Computed values

formula, symmetry, functional, plasma frequency [eV], rms Fermi velocity [×10⁵ m/s], resistivity times mean free path [×10⁻¹⁶ Ω m²], lowest plasma frequency [eV], highest plasma frequency [eV], resistivity times mean free path along best axis [×10⁻¹⁶ Ω m²]
AgAu6Ge, "P4/mmm, #123", r2SCAN, 5.73, 8.56, 13.4, 5.71, 5.77, 13.4
Mg2In5, C2/c, r2SCAN, 6.86, 10.2, 11.3, 6.60, 7.20, 10.4
La2Rh7P4, "Pmn2_1, #31", r2SCAN, 2.13, 2.42, 28.8, 1.12, 2.60, 18.9
Ba4Ag3Ga, "Pmm2, #25", r2SCAN, 2.54, 3.74, 30.6, 1.33, 3.01, 22.3